DFT results

MgCu2SiTe2S2 (No. 31); DFT (r2SCAN); energy of mixing from MgCu2SiS4 and MgCu2SiTe4 in the Pmn21 structure 54.27 meV/atom